r2SCAN gives chrysoberyl (BeAl2O4) an incompressibility of 236 GPa. In experiments on it, the bulk modulus is 242 GPa (olivine, single crystal, 300 K, isothermal, K' fixed at 4, natural sample, high-pressure X-ray diffraction).